Calculated properties

- BiAlCo₂Ta₂ (space group I4̄2d): SevenNet-0 (machine-learned potential) energy of formation -0.11 eV/atom
- RhLa₂ (space group R3̄m): RPA@r2SCAN (remark: doubtful: it includes the strain energy of another functional's geometry) energy of formation -0.41 eV/atom
- CdMg₂Te₃ (space group I4/mmm): DFT-LDA (remark: doubtful: it includes the strain energy of another functional's geometry) energy of formation -0.62 eV/atom
- Ga₂Cu₂YBa (space group P3̄m1): DFT (r2SCAN) energy of formation -0.44 eV/atom
- InZn₂Sb₂ (space group I4/mmm): DFT (PBEsol) energy of formation 0.06 eV/atom
- Ta2WPtSe8 (space group P-6m2): vdW-DF3-opt1 (remark: doubtful: it includes the strain energy of another functional's geometry) energy of formation -0.52 eV/atom
- SnPbAl₂Rb₂ (space group P4mm): DFT (PBEsol) energy of formation -0.12 eV/atom
- Mn13Fe3 (space group Amm2): MACE-MPA-0 (machine-learned potential) energy of formation 0.00 eV/atom
- AlInS₂ (space group C2/m): rev-vdW-DF2 energy of formation -0.91 eV/atom
- AlCo₄Ti₅ (space group P4/mmm): WC (remark: doubtful: it includes the strain energy of another functional's geometry) energy of formation -0.40 eV/atom
- SnCu₂SiP₄ (space group Aem2): N12 (remark: doubtful: it includes the strain energy of another functional's geometry) energy of formation -0.02 eV/atom
- Ga₂In₂As₃Sb (space group Fmm2): SCAN+rVV10 energy of formation -0.25 eV/atom
- B20 CoSi: DFT-LDA energy of formation -0.76 eV/atom; vs experiment: formation enthalpy = -24 kcal/mol, or -0.52 eV/atom (FeSi type)
- InBPAs (space group R3m): RPA@r2SCAN energy of formation -0.01 eV/atom
- Co₄IrRu (space group C2/m): AM05 (remark: doubtful: it includes the strain energy of another functional's geometry) energy of formation 0.49 eV/atom
- InSH (space group Pm): rev-vdW-DF2 energy of formation -0.39 eV/atom